First-principles data

An Ir-for-Ru substitution in RuTlF₆ (R3̄) (site fraction 1/4) was studied in HSE06, where its computed gap between the highest occupied and lowest unoccupied levels equals 1.792 eV, its total spin moment per cell equals 11 Bohr magnetons and its maximum atom-resolved spin moment equals 1.903 Bohr magnetons. Within HSE06, a neutral S vacancy (next to 2 Pd and 1 S) in PtPdS4 (P21/c) (24-atom cell) is found to have a computed gap between the highest occupied and lowest unoccupied levels of 0.653 eV. Within r²SCAN+SOC, In₅AlAs₄Sb₂ (P1) is found to have a computed gap between the highest occupied and lowest unoccupied levels of 0.032 eV. Within HSE06, a vanadium-for-Cu substitution in 2H-ScCuO₂ (12.5% V substitution) is found to have a computed gap between the highest occupied and lowest unoccupied levels of 0.929 eV, a total spin moment per cell of 2 Bohr magnetons and a maximum atom-resolved spin moment of 1.551 Bohr magnetons.